Simulation summary

## the reaction Rh(MeCp)(chd)(g) + 9/4 (CH3)3CNH2(g) → Rh(s) + 75/8 C2H4(g) + 9/4 HCN(g), chd: 1,3-cyclohexadiene
RPBE//rev-vdW-DF2 results
remark: this method missed its lab check, putting depositions too far uphill
ΔEel for the reaction: 7.87 eV
ΔrG at 200 °C, pi = 1 bar for every gas: 0.29 eV
ΔrG at 300 °C, pi = 1 bar for every gas: -1.11 eV
ΔrG at 400 °C, pi = 1 bar for every gas: -2.49 eV

## the reaction MoOCl4(g) + Si2H6(g) → Mo(s) + 2 SiCl2(g) + 3 H2(g) + 1/2 O2(g)
r²SCAN+rVV10//rev-vdW-DF2 results
remark: this method missed its lab check, putting depositions too far uphill
ΔEel for the reaction: 3.22 eV
ΔrG at 200 °C, pi = 1 bar for every gas: 0.82 eV
ΔrG at 300 °C, pi = 1 bar for every gas: 0.37 eV
ΔrG at 400 °C, pi = 1 bar for every gas: -0.08 eV

## the reaction TaF5(g) + 13/4 SiH3N(CH3)2(g) → TaSi2(s) + 5/4 SiF4(g) + 13/4 CH3NCH2(g) + 13/2 H2(g)
r²SCAN+rVV10//rev-vdW-DF2 results
remark: this method missed its lab check, putting depositions too far uphill
ΔEel for the reaction: 2.21 eV
ΔrG at 200 °C, pi = 1 bar for every gas: -2.20 eV
ΔrG at 300 °C, pi = 1 bar for every gas: -2.96 eV
ΔrG at 400 °C, pi = 1 bar for every gas: -3.74 eV

## reaction Ni(iPr-dad)2(g) + 2 SiH2I2(g) → NiSi2(s) + 2 CH3C(CH2)NH2(g) + 2 CH2CNH(g) + 3 C2H4(g) + 4 HI(g), iPr-dad: 1,4-diisopropyl-1,4-diazabutadiene
optB88-vdW//rev-vdW-DF2 results
remark: this method missed its lab check, putting depositions too far uphill
ΔEel for the reaction: 8.05 eV
ΔrG at 200 °C, pi = 1 bar for every gas: 1.06 eV
ΔrG at 300 °C, pi = 1 bar for every gas: -0.25 eV
ΔrG at 400 °C, pi = 1 bar for every gas: -1.54 eV

## the reaction Ir(MeCp)(chd)(g) + 9/2 CH3CH(CH3)OH(g) → Ir(s) + 9/2 CH3C(CH3)O(g) + 6 C2H4(g), chd: 1,3-cyclohexadiene
r²SCAN+rVV10//rev-vdW-DF2 results
remark: this method missed its lab check, putting depositions too far uphill
ΔEel for the reaction: 4.35 eV
ΔrG at 200 °C, pi = 1 bar for every gas: -0.74 eV
ΔrG at 300 °C, pi = 1 bar for every gas: -1.67 eV
ΔrG at 400 °C, pi = 1 bar for every gas: -2.59 eV

## the reaction Ti(CH3CH(CH3)O)4(g) + 5/2 [AlH(CH3)2]2(g) → TiAl(s) + 4 Al(CH3CH(CH3)O)(CH3)2(g) + 3/2 H2(g) + 2 CH4(g)
RPBE//rev-vdW-DF2 results
remark: this method missed its lab check, putting depositions too far uphill
ΔEel for the reaction: -0.07 eV
ΔrG at 200 °C, pi = 1 bar for every gas: -2.77 eV
ΔrG at 300 °C, pi = 1 bar for every gas: -3.33 eV
ΔrG at 400 °C, pi = 1 bar for every gas: -3.88 eV

## reaction 3 RhCp(CO)2(g) + 4/3 Si3H8(g) → Rh3Si4(s) + 3 CpH(g) + 6 CO(g) + 23/6 H2(g)
r²SCAN+rVV10//rev-vdW-DF2 results
remark: this method missed its lab check, putting depositions too far uphill
ΔEel for the reaction: -1.75 eV
ΔrG at 200 °C, pi = 1 bar for every gas: -6.94 eV
ΔrG at 300 °C, pi = 1 bar for every gas: -7.95 eV
ΔrG at 400 °C, pi = 1 bar for every gas: -8.94 eV

## reaction 3 Mo(N(CH3)2)4(g) + SiH3CH3(g) → Mo3Si(s) + 12 CH3NCH2(g) + 7 H2(g) + CH4(g)
optB88-vdW//rev-vdW-DF2 results
remark: this method missed its lab check, putting depositions too far uphill
ΔEel for the reaction: 8.66 eV
ΔrG at 200 °C, pi = 1 bar for every gas: -4.29 eV
ΔrG at 300 °C, pi = 1 bar for every gas: -6.57 eV
ΔrG at 400 °C, pi = 1 bar for every gas: -8.87 eV

## reaction Co(iPr-amd)2(g) + Al(CH3)3(g) → CoAl(s) + 2 CH3CN(g) + 13/2 C2H4(g) + 2 HCN(g) + 9/2 H2(g), iPr-amd: N,N'-diisopropylacetamidinate
r²SCAN+rVV10//rev-vdW-DF2 results
remark: this method missed its lab check, putting depositions too far uphill
ΔEel for the reaction: 12.02 eV
ΔrG at 200 °C, pi = 1 bar for every gas: 1.31 eV
ΔrG at 300 °C, pi = 1 bar for every gas: -0.57 eV
ΔrG at 400 °C, pi = 1 bar for every gas: -2.45 eV

## the reaction Ru(CH2CHCHCH2)(CO)3(g) + 11 O3(g) → Ru(s) + 7 CO2(g) + 3 H2(g) + 11 O2(g)
optB88-vdW//rev-vdW-DF2 results
remark: this method missed its lab check, putting depositions too far uphill
ΔEel for the reaction: -38.05 eV
ΔrG at 200 °C, pi = 1 bar for every gas: -43.93 eV
ΔrG at 300 °C, pi = 1 bar for every gas: -45.10 eV
ΔrG at 400 °C, pi = 1 bar for every gas: -46.24 eV

## reaction Ir(CH2CHCH2)3(g) + AlH3(N(CH3)3)(g) → IrAl(s) + 11/2 C2H4(g) + HCN(g) + 2 H2(g)
optB88-vdW//rev-vdW-DF2 results
remark: this method missed its lab check, putting depositions too far uphill
ΔEel for the reaction: 0.86 eV
ΔrG at 200 °C, pi = 1 bar for every gas: -4.38 eV
ΔrG at 300 °C, pi = 1 bar for every gas: -5.36 eV
ΔrG at 400 °C, pi = 1 bar for every gas: -6.33 eV

## reaction Co(acac)3(g) + 2 SiH3CH3(g) → CoSi2(s) + 2 CH3CCH(g) + 3 CH2CO(g) + C2H4(g) + 3 CO(g) + 15/2 H2(g), acac: acetylacetonate
r²SCAN+rVV10//rev-vdW-DF2 results
remark: this method missed its lab check, putting depositions too far uphill
ΔEel for the reaction: 15.49 eV
ΔrG at 200 °C, pi = 1 bar for every gas: 4.31 eV
ΔrG at 300 °C, pi = 1 bar for every gas: 2.35 eV
ΔrG at 400 °C, pi = 1 bar for every gas: 0.38 eV

## reaction TiBr4(g) + Si2Cl6(g) + 5 H2(g) → TiSi2(s) + 4 HBr(g) + 6 HCl(g)
r²SCAN+rVV10//rev-vdW-DF2 results
remark: this method missed its lab check, putting depositions too far uphill
ΔEel for the reaction: 8.05 eV
ΔrG at 200 °C, pi = 1 bar for every gas: 5.84 eV
ΔrG at 300 °C, pi = 1 bar for every gas: 5.40 eV
ΔrG at 400 °C, pi = 1 bar for every gas: 4.97 eV

## the reaction NbCp(CO)4(g) + Si2Cl6(g) + 23/6 H2(g) → NbSi2(s) + 5/3 CH3CCH(g) + 4 CO(g) + 6 HCl(g)
r²SCAN+rVV10//rev-vdW-DF2 results
remark: this method missed its lab check, putting depositions too far uphill
ΔEel for the reaction: 9.26 eV
ΔrG at 200 °C, pi = 1 bar for every gas: 4.66 eV
ΔrG at 300 °C, pi = 1 bar for every gas: 3.75 eV
ΔrG at 400 °C, pi = 1 bar for every gas: 2.85 eV

## reaction Rh(Me-amd)(CO)2(g) + 3 SiH2Cl2(g) → RhSi(s) + 2 SiHCl3(g) + CH3NCCH2(g) + HCN(g) + 2 CO(g) + 7/2 H2(g), Me-amd: N,N'-dimethylacetamidinate
rev-vdW-DF2 results
remark: this method missed its lab check, putting depositions too far uphill
ΔEel for the reaction: 2.80 eV
ΔrG at 200 °C, pi = 1 bar for every gas: -1.23 eV
ΔrG at 300 °C, pi = 1 bar for every gas: -1.93 eV
ΔrG at 400 °C, pi = 1 bar for every gas: -2.64 eV

## reaction 2 [AlI3]2(g) + 1/2 [ScI3]2(g) + 6 H2(g) → Al3Sc(s) + AlI3(g) + 12 HI(g)
optB88-vdW//rev-vdW-DF2 results
remark: this method missed its lab check, putting depositions too far uphill
ΔEel for the reaction: 14.16 eV
ΔrG at 200 °C, pi = 1 bar for every gas: 10.53 eV
ΔrG at 300 °C, pi = 1 bar for every gas: 9.87 eV
ΔrG at 400 °C, pi = 1 bar for every gas: 9.22 eV

## reaction W(CH3)6(g) + 2 SiH3CH3(g) → WSi2(s) + C2H6(g) + 6 CH4(g)
rev-vdW-DF2 results
remark: this method missed its lab check, putting depositions too far uphill
ΔEel for the reaction: -8.37 eV
ΔrG at 200 °C, pi = 1 bar for every gas: -10.07 eV
ΔrG at 300 °C, pi = 1 bar for every gas: -10.50 eV
ΔrG at 400 °C, pi = 1 bar for every gas: -10.90 eV